Computed values

According to HSE06 on r2SCAN geometries, an O atom (bonded to 2 In and 1 Ga; 3.63 Å from the defect) at an O vacancy holding two H (charge +2; as one H on metal and a hydroxyl; the missing O was bonded to 2 Ga and 1 Zn; nearest metals Ga at 2.0 Å, Zn at 2.1 Å, Ga at 2.5 Å, Ga at 3.1 Å and In at 3.4 Å) in amorphous form of InGaZnO$_{4}$ (remark: such values missed their lab check; a learned potential made the glass) has a quadrupole coupling C_Q of ¹⁷O of 5.82 MHz.